Computed values

r²SCAN predicts that Sc2VO4(AsO4) (I-4m2) has a band center of the strongest IR absorption of 789 cm⁻¹, a maximum IR mode intensity of 4578 km/mol, a ΣI_IR of 12350 km/mol and a frequency of the highest polar LO mode of 964 cm⁻¹.

r²SCAN gives Ba2ZnO3 (C2/c) a band center of the strongest IR absorption of 539 cm⁻¹, a maximum IR mode intensity of 565 km/mol, a ΣI_IR of 3509 km/mol and a frequency of the highest polar LO mode of 615 cm⁻¹.

r2SCAN+U and HSE06 gives AgCoCrF6 (P-31c) a band center of the strongest IR absorption of 504 cm⁻¹, a maximum IR mode intensity of 810 km/mol, a ΣI_IR of 2139 km/mol and a frequency of the highest polar LO mode of 593 cm⁻¹.

r2SCAN+rVV10 and r2SCAN gives orthorhombic barium hypophosphite (Ccce, #68) a band center of the strongest IR absorption of 1146 cm⁻¹, a maximum IR mode intensity of 792 km/mol, a ΣI_IR of 4497 km/mol and a frequency of the highest polar LO mode of 2429 cm⁻¹.

r²SCAN predicts that tetragonal CaZnF₄ (I4₁/amd, #141) has a band center of the strongest IR absorption of 437 cm⁻¹, a maximum IR mode intensity of 502 km/mol, a ΣI_IR of 1396 km/mol and a frequency of the highest polar LO mode of 583 cm⁻¹.

r²SCAN gives Zn2Sc2O5 (R3m) a band center of the strongest IR absorption of 260 cm⁻¹, a maximum IR mode intensity of 2704 km/mol, a ΣI_IR of 7396 km/mol and a frequency of the highest polar LO mode of 779 cm⁻¹.

r²SCAN gives GeTe2F12 (Pnnm) a band center of the strongest IR absorption of 550 cm⁻¹, a maximum IR mode intensity of 978 km/mol, a ΣI_IR of 4318 km/mol and a frequency of the highest polar LO mode of 700 cm⁻¹.

r2SCAN+rVV10 and HSE06 predicts that triclinic RhS₂O₆F₂ (P1̄, #2) has a band center of the strongest IR absorption of 1136 cm⁻¹, a maximum IR mode intensity of 2347 km/mol, a ΣI_IR of 6096 km/mol and a frequency of the highest polar LO mode of 1351 cm⁻¹.

r²SCAN predicts that monoclinic LaYO₂(O₂) (Cm, #8) has a band center of the strongest IR absorption of 277 cm⁻¹, a maximum IR mode intensity of 898 km/mol, a ΣI_IR of 3950 km/mol and a frequency of the highest polar LO mode of 856 cm⁻¹.

r2SCAN+rVV10 and r2SCAN gives tetragonal Sr₄GeP₄ (P4₂/nmc, #137) a band center of the strongest IR absorption of 312 cm⁻¹, a maximum IR mode intensity of 1381 km/mol, a ΣI_IR of 4568 km/mol and a frequency of the highest polar LO mode of 352 cm⁻¹.

r²SCAN predicts that ruarsite (RuAsS) (P21/c) has a band center of the strongest IR absorption of 261 cm⁻¹, a maximum IR mode intensity of 330 km/mol, a ΣI_IR of 1578 km/mol and a frequency of the highest polar LO mode of 444 cm⁻¹.

r2SCAN and HSE06 gives beta-Cu2V2O7 (C2/c) a band center of the strongest IR absorption of 755 cm⁻¹, a maximum IR mode intensity of 3484 km/mol, a ΣI_IR of 10931 km/mol and a frequency of the highest polar LO mode of 1020 cm⁻¹.